First-principles data

compound & space group & functional & remark & result \\
\hline
La2FeNiO6 & R-3, rhombohedral & WC & - & computed energy band gap 0.0 eV \\
Ba4BiAs3O10 & P1, triclinic & optB86b-vdW & doubtful: it includes the strain energy of another functional's geometry & ΔE_f -2.2 eV atom⁻¹ \\